Computed values

compound; theory; remark; result
cubic BaO(100) on an orthorhombic perovskite BaTiO3(100) substrate; r2SCAN+rVV10; -; "work of separation 3.10 J/m²; shortest distance across 1.94 Å; interface dipole -3.05 eV"
cubic CoGa(110) on a cubic SrO(100) substrate; r2SCAN+rVV10 with HSE06 band edges; this method failed a lab check: a barrier's change between two metals on one substrate; "electron barrier 2.90 eV; hole barrier 1.87 eV"